Calculated properties

Compound & System & Functional & Remark & Rice-Wang change in work of separation per solute atom, solute on the Si$_3$N$_4$ fracture surface (negative if embrittling) [eV] \\
\hline
B-for-Si substitution at the commensurate tetragonal MoSi$_2$(110)/β-Si$_3$N$_4$(0001) interface & one solute atom per 0.53 nm², matched at 3:1 surface cells, rotated by 29.9°, Si3N4 strained by 3.1% and 2.8% & RPBE & the same calculation in r2SCAN missed its lab check; an idealized interface, with no sites tried inside the Si3N4; the fracture surfaces are metastable; holds only for this coverage, as the guest rebuilds the face; includes a transfer of charge that parted faces wouldn't have & -0.88 \\